Simulation summary

## α-AlF3(11-20), reaction Al(acac)2* + F* → Al vacancy + AlF(acac)2(g) at a top Al atom (originally bonded to 5 F), 1.39 nm² cell
ωB97M-V//r2SCAN+rVV10 results
remark: not checked against measurements; a state may be metastable
energy change on desorption of the etch product: 4.93 eV

## amorphous HfO2 with 6.7×10¹⁴ F atoms/cm², reaction Hf(CO)2* + 4 F* → Hf vacancy + HfF4(CO)2(g) at a top Hf atom (originally bonded to 5 F and 1 O), 1.19 nm² supercell
r2SCAN+rVV10 results
remark: not checked against measurements; a state may be metastable; one patch of a glass that a learned potential made; the surface is metastable, as it has a lower form
energy change on desorption of the etch product: 3.96 eV

## clean w-ZnO(10-10), reaction ZnCl2(NMe3)* + 2 H* (on O) → Zn vacancy holding 2 H + ZnCl2(NMe3)(g) at a top Zn atom (originally bonded to 3 O), 1.34 nm² supercell
r2SCAN+rVV10 results
remark: not checked against measurements; a state may be metastable
energy change on desorption of the etch product: 3.21 eV

## adsorbate-free amorphous Al2O3, reaction AlCl3(PMe3)* + 3 H* (on O) → Al vacancy holding 3 H + AlCl3(PMe3)(g) at a top Al atom (originally bonded to 3 O), 1.11 nm² supercell
RPBE//r2SCAN+rVV10 results
remark: not checked against measurements; a state may be metastable; one patch of a glass that a learned potential made
energy change on desorption of the etch product: 0.89 eV

## fluorinated β-Ga2O3(010), θ(F) = 11.6 nm⁻², reaction Ga(CO)2* + 3 F* → Ga vacancy + GaF3(CO)2(g) at a top Ga atom (originally bonded to 3 F and 2 O), 1.37 nm² supercell
HSE06-D3(BJ)//r2SCAN+rVV10 results
remark: not checked against measurements; a state may be metastable; the surface is metastable, as it has a lower form
energy change on desorption of the etch product: 3.93 eV

## (100) surface of β-ZrF4, reaction ZrCl3* + F* → Zr vacancy + ZrFCl3(g) at a top Zr atom (originally bonded to 6 F), 1.54 nm² supercell
rev-vdW-DF2//r2SCAN+rVV10 results
remark: not checked against measurements; a state may be metastable
energy change on desorption of the etch product: 2.00 eV